Computed values

a-InGaZnO4, O atom (bonded to 1 In, 1 Ga and 1 Zn; 3.01 Å from the defect) at an O vacancy (charge 0; the missing O was bonded to 3 In and 1 Ga; nearest metals Ga at 1.4 Å, In at 1.9 Å, In at 2.2 Å, In at 2.6 Å and Ga at 3.4 Å) by HSE06 on r2SCAN geometries (remark: such values missed their lab check; a learned potential made the glass) → quadrupole coupling C_Q of ¹⁷O 6.09 MHz